First-principles data

At the BSE on r²SCAN level, tetragonal Bi3O2S3 (space group I4/mmm) (element: S, site: S3) shows an E_CBM − E_peak for the first S K-edge XANES peak (BSE) of 0.0 eV and a sulfur K-edge XANES linear dichroic signal of 0.83 Mb.